DFT results

| crystal | space group | case | method | remark | result |
|---|---|---|---|---|---|
| bare Mo(110) | - | F atom (bonded to Si) of intact adsorbed SiF4, coverage 0.89 per nm² | RPBE ΔSCF on r²SCAN+rVV10 geometries | its lab check passed, but had no case like this; at best metastable, as a reacted form is lower | core-level F 1s binding energy (from the Fermi level, calibrated to one measured line) 685.84 eV |
| SiH4(ads) → SiH3(ads) + H(ads) on hexagonal MoSi2(10-11) (Si termination) | - | - | RPBE//rev-vdW-DF2 | the saddle is mainly another motion than the bond's breaking | energy of the transition state relative to the gas-phase reactant 0.50 eV |
| Sr-substituted m-phase ZrO2 (P21/c) with a Sr cation fraction of 3.12% and a compensating O-vacancy fraction of 1.56% | - | epitaxially strained to the (001) plane of the polar phase at +2% biaxial strain, in its own lowest-energy orientation, single Zr31SrO63 SQS | r²SCAN | not checked against measurements | shortest edge of the pseudocubic cell 5.179 Å; middle edge of the pseudocubic cell 5.182 Å; longest edge of the pseudocubic cell 5.403 Å |
| AlMe3 adsorbed on Si(111), with one H on each top Si atom | - | coverage 0.87 per nm², intact | CCSD(T)-corrected RPA+rSE//r²SCAN+rVV10 | not checked against measurements; counts from the monomer, though the vapour can be largely dimers | adsorption energy (negative if bound) -0.38 eV |
| D022 HfGa3 | I4/mmm | r2SCAN structure | r²SCAN | - | ballistic conductance per area (across the (001) plane) 0.463 ×10¹⁵ S/m²; ballistic conductance per area (across the (100) plane) 0.526 ×10¹⁵ S/m²; ballistic conductance per area (across the (110) plane) 0.480 ×10¹⁵ S/m²; ballistic conductance per area (across the (101) plane) 0.525 ×10¹⁵ S/m²; ballistic conductance per area (across the (111) plane) 0.484 ×10¹⁵ S/m² |
| otherwise clean mixed-dimer GaP(001)-(2×4) surface | - | reaction CH3* + H* → CH4(g) (recombinative desorption) at the two atoms of one dimer (Ga-CH3 and P-H), cell cross-section 2.36 nm² parallel to the surface | transition-state theory on rev-vdW-DF2//r²SCAN+rVV10 | r2SCAN+rVV10 missed its lab check on barriers; a higher saddle may lie on the way; the surface rearranged as it relaxed | log10 of the rate constant of crossing the barrier in s⁻¹ (400 °C) 1.8; log10 of the rate constant of crossing the barrier in s⁻¹ (550 °C) 3.9; log10 of the rate constant of crossing the barrier in s⁻¹ (700 °C) 5.3 |
| wurtzite Al0.75Sc0.25N doped with O (6.25% of anion sites), charge-compensated by cation vacancies (2.08% of cation sites) | - | no applied stress, one SQS realization with cell contents Al35Sc12N45O3 | r²SCAN | the same calculation in r2SCAN+rVV10 missed its lab check | optical permittivity perpendicular to c 4.64; optical permittivity along c 4.80 |
| initially clean rutile SnO2(110) with 4.7 O atoms per nm² each replaced by 2 Cl atoms | - | simulation cell with a 1.29 nm² cross-section parallel to the surface | r²SCAN+rVV10 | sensitive to the slab's thickness | shift of the vacuum level from the unmodified surface (against the potential deep in the slab) 0.29 eV |
| β-SiC | - | germanium substituting for carbon (GeC), with 1 × 10²⁰ cm⁻³ of charge-neutral defects | HSE06 (partly with r²SCAN force constants) + T-matrix and Boltzmann transport | the same calculation in r2SCAN missed its lab check | mean phonon-defect scattering rate (2 THz) 0.48 ns⁻¹; mean phonon-defect scattering rate (3 THz) 3.9 ns⁻¹; mean phonon-defect scattering rate (4 THz) 32 ns⁻¹; mean phonon-defect scattering rate (6 THz) 240 ns⁻¹; mean phonon-defect scattering rate (8 THz) 110 ns⁻¹; mean phonon-defect scattering rate (12 THz) 97 ns⁻¹ |
| amorphous Al2O3 with 7.2 OH per nm² | - | reaction O-H* + Ru(EtCp)2 → O-Ru(EtCp)* + EtCpH (Ru(EtCp)2 = bis(ethylcyclopentadienyl)ruthenium), 1.11 nm² cell, gas at 10 Pa | transition-state theory on optB88-vdW//r²SCAN+rVV10 | r2SCAN+rVV10 missed its lab check on sticking probabilities; includes a surface proton's move; one patch of a glass that a learned potential made; the slab has a lower form | log10 of the net rate per site in s⁻¹, ignoring competing reactions (150 °C) -11.0; log10 of the net rate per site in s⁻¹, ignoring competing reactions (250 °C) -8.1; log10 of the net rate per site in s⁻¹, ignoring competing reactions (350 °C) -7.1; log10 of the net rate per site in s⁻¹, ignoring competing reactions (450 °C) -6.5 |
| fluorinated (-111) face of monoclinic-phase HfO2 carrying 18.3 fluorine atoms per square nanometer | - | O atom (bonded to Ru; one of 3 alike) of intact adsorbed RuO4, adsorbed at an areal density of 0.76/nm² | r²SCAN on r²SCAN+rVV10 geometries | the surface is metastable, as it has a lower form; a bond of the surface opens | Bader charge of O (ground state) -0.49 e; range of the initial-state O 1s shifts over the like atoms (highest less lowest) 0.07 eV |
| manganese at the coincidence-lattice interface of molybdenum (110) with the titanium-terminated (111) face of TiN | - | preferred site, area per solute 0.98 nm², surface cell ratio 14:13, relative rotation 0.8°, residual TiN strain 0.2% / -2.7% | r²SCAN | an idealized interface, with no sites tried inside the TiN | shortest Mn-Mo distance from the solute 2.70 Å; shortest Mn-Ti distance from the solute 2.73 Å; shortest Mn-N distance from the solute 3.57 Å; Bader charge of the Mn solute -0.06 e; Hirshfeld magnetic moment of the Mn solute 3.34 μB; Voronoi volume of the Mn solute 16.3 Å³ |
| gas-phase dissociative electron attachment e⁻ + Rh(acac)(CO) → Rh(CO)⁻ + acac | - | acac: acetylacetonato | ωB97M-V//ωB97X-D3(BJ) | not checked against measurements | thermochemical threshold energy at 0 K 2.47 eV |
| the gas-phase ion-pair formation e⁻ + RuH2Cl2 → RuHCl2⁺ + H⁻ + e⁻ | - | - | B2GP-PLYP-D3(BJ)//ωB97X-D3(BJ) | not checked against measurements | thermochemical threshold energy at 0 K 11.46 eV |
| zirconium-substituted HfO2 in the antipolar Pbca structure with a dopant cation fraction of 75% and plane-by-plane filling of contiguous cation planes normal to the polar cell's b axis | - | fully relaxed Zr24Hf8O64 supercell | HSE06 on r²SCAN+rVV10 geometries | not checked against measurements | highest filled level relative to the polar Pca21 phase's (aligned at the anions) -0.13 eV; lowest empty level relative to the polar Pca21 phase's (aligned at the anions) -0.18 eV |
| the gas-phase dissociative ionization e⁻ + CCl2I2 → CClI2 + Cl⁺ + 2 e⁻ | - | - | PBE0-D3(BJ)//ωB97X-D3(BJ) | - | thermochemical threshold energy at 0 K 15.70 eV |
| reaction cyclo[C(CH2CH3)CH2CH2CHCH]* → EtCpH* + H* on Al/Co-terminated CoAl(110) | - | EtCpH: 1-ethylcyclopentadiene | harmonic transition-state theory on RPBE//rev-vdW-DF2 | - | log10 of the forward rate constant in s⁻¹ (200 °C) 7.4; log10 of the forward rate constant in s⁻¹ (300 °C) 8.3; log10 of the forward rate constant in s⁻¹ (400 °C) 9.0; log10 of the backward rate constant in s⁻¹ (300 °C, per site at unit coverages) 3.2 |
| β-phase Si3N4(0001) covered by 6.0 OH and 6.0 NH per nm² | - | reaction O-[C3H9Si]* + MoCl5 → O-MoCl4* + [C3H9Si]Cl at a full inhibitor layer of (dimethylamino)trimethylsilane (bound by SiMe3(NMe2) + H* → SiC3H9* + C2H7N; 2.0 per nm²), less one molecule per cell,, 1.50 nm² supercell, gas pressure 10 Pa | transition-state theory on r²SCAN+rVV10 | not checked against measurements; an unconfirmed saddle; the slab has a lower form; with estimated vibrations | log10 of the net rate per site in s⁻¹, ignoring competing reactions (250 °C) -19.0; log10 of the net rate per site in s⁻¹, ignoring competing reactions (400 °C) -14.8; log10 of the net rate per site in s⁻¹, ignoring competing reactions (550 °C) -12.2 |
| V_O near the a-SiO2/a-InGaZnO4 interface, model 2 | - | z = 3.0 Å into a-SiO2 (z = 0 at interface 2), bonding neighbors: 2 Si | HISS | one site in one model; a nearby site is lower; a lower state of another sort isn't counted; the same calculation in HSE06 missed its lab check | transition level above valence band of amorphous InGaZnO4 (+2/0) 3.29 eV |
| normal Ga-O bond near the interface of a-HfO2 on a-InGaZnO4 | - | 1.4 Å into the amorphous InGaZnO4 from interface 2, total charge 0, reaction: among the atoms of Ga-O + H2, a step that breaks Ga-O and H-H and forms Ga-O, In-H, Zn-O and O-H | r²SCAN+rVV10 | one path at one site in one model; not checked against measurements | energy of the initial state relative to the neutral site alone and H2 in the gas 1.35 eV; energy of the final state relative to the neutral site alone and H2 in the gas 1.23 eV |
| pair of neutral Mg and Kr atoms in vacuum | - | head-on approach along the lowest potential curve found, at the stated c.m. energy | scalar-relativistic LDA | not checked against measurements | distance of closest approach (at 1 eV) 2.333 Å; distance of closest approach (at 3 eV) 1.970 Å; distance of closest approach (at 10 eV) 1.613 Å; distance of closest approach (at 30 eV) 1.304 Å; distance of closest approach (at 100 eV) 0.959 Å; distance of closest approach (at 300 eV) 0.706 Å |
| TiO2 in the rutile structure with Ge occupying 1 of the Ti sites in 8 formula units | - | (001) epilayer, in-plane biaxial strain 0%, space group C2/m, rutile prototype axes a ≤ b, monodomain, strain clamped, T = 0 K | r²SCAN+rVV10 with PBEsol's Born charges and ε∞ | this method missed its lab check; undoped rutile TiO2 comes out much too soft | permittivity between fields of ±1 MV/cm (normal to the film) 142; polarization induced by 1 MV/cm (normal to the film) 12.48 μC/cm²; energy density stored at 1 MV/cm (normal to the film) 5.98 J/cm³ |
| gaseous Mo(O)Me⁻ | - | triplet, anion of: methyloxomolybdenum | r²SCAN-D4//ωB97X-D3(BJ) | a ground state's spin is unsure | electronic energy of the quintet relative to the triplet -0.16 eV |
| centrosymmetric orthorhombic (Pbcn) HfO2 with Ti dopants on 6.25% of the metal sites | - | epitaxially strained to the (111) plane of the polar phase at +2% biaxial strain, in its own lowest-energy orientation, single Hf30Ti2O64 SQS | r²SCAN+rVV10 | not checked against measurements | computed band gap (counting any defect levels) 3.89 eV |
| Ta_Ti in γ-TiAl(110) (Al termination, site depth 4.2 Å) | - | hkl relative to the axes of the 4-atom unit cell | BEEF-vdW on rescaled rev-vdW-DF2 geometries | the same calculation in rev-vdW-DF2 missed its lab check on pure metals | substitution energy (Ta taken from solid Ta, Ti returned to solid Ti) 0.31 eV |
| Nb | Im-3m | titanium diffusion via vacancies, substituting for Nb, as a complex with a vacant Nb site | PBEsol on r²SCAN geometries | the same calculation in r2SCAN missed its lab check on differences between solutes | activation energy of diffusion with equilibrium vacancies 3.31 eV; activation energy of diffusion at a fixed vacancy concentration 0.45 eV |
| bare Co(0001) substrate | - | ordered monolayer of the alkyne C14H26 (R-C≡CH → RCC* + ½ H2, R = dodecyl), coverage 5.44 molecules nm⁻², 2 per surface cell | rev-vdW-DF2 | - | number of gauche bonds in the tails 0 per cell; mean number of bonds to the surface 6 per molecule; mean bond length from the molecule's C to the surface's Co 2.00 Å |
| wurtzite CoO(0001) with 5.7 bridging OH per nm² (a model of cobalt's native oxide) | - | bis(ethylcyclopentadienyl)ruthenium adsorbed on a full inhibitor layer of acetylacetone (enol) (bound by Hacac + OH* → C5H7O2* + H2O; 2.8 per nm²), 1.40 nm² cell | transition-state theory on r²SCAN+rVV10 | not checked against measurements; with estimated vibrations | Arrhenius activation energy of molecular desorption (250 °C) 0.69 eV; log10 of the prefactor of molecular desorption in s⁻¹ (250 °C) 18.2; log10 of the rate constant of molecular desorption in s⁻¹ (150 °C) 10.0; log10 of the rate constant of molecular desorption in s⁻¹ (250 °C) 11.6; log10 of the rate constant of molecular desorption in s⁻¹ (350 °C) 12.6 |
| amorphous SiO2 surface with an OH density of 4.1 nm⁻² | - | reaction O-H* + Ti(NMe2)4 → O-Ti(NMe2)3* + HNMe2 (Ti(NMe2)4 = tetrakis(dimethylamido)titanium) at a full inhibitor layer of acetic acid (bound by AcOH + OH* → C2H3O2* + H2O; 3.4 per nm²), less one molecule per cell,, 1.45 nm² supercell, gas pressure 10 Pa | transition-state theory on r²SCAN+rVV10 | not checked against measurements; from a constrained structure, not a true saddle; one patch of a glass that a learned potential made; the separated products may be too high; the slab has a lower form; with estimated vibrations | log10 of the net rate per site in s⁻¹, ignoring competing reactions (150 °C) 3.1; log10 of the net rate per site in s⁻¹, ignoring competing reactions (250 °C) 1.6; log10 of the net rate per site in s⁻¹, ignoring competing reactions (350 °C) 0.5 |
| gas-phase reaction ZrEt → Zr + Et | - | - | PBE0-D3(BJ) | not checked against measurements; a ground state's spin is unsure; spin-orbit coupling is treated only roughly | bond dissociation enthalpy at 298 K 234.9 kJ/mol; reaction entropy at 298 K and 1 bar 122 J/(mol K) |
| aqueous cleavage of the Si-O bond of SiF2-O in the ring SiF2O(SiH2O)3 (a cluster model of SiO2) by F⁻ | - | plus 3 explicit H2O, etchant conc. 1 M, proceeding associatively | PBE0-D3(BJ)/SMD//B3LYP-D4 | this method missed its lab check | Gibbs energy of the fourth transition state relative to the separated reactants (Si-O breaks, 25 °C) 29.3 kJ/mol; Gibbs energy of the product complex relative to the separated reactants (25 °C) -3.3 kJ/mol |
| COOH on N/Ti-terminated TiN(100) | - | - | r²SCAN+rVV10//rev-vdW-DF2 | the same calculation in rev-vdW-DF2 missed its lab check | formation energy (against H2O(g), CH4(g) and H2(g)) 1.43 eV |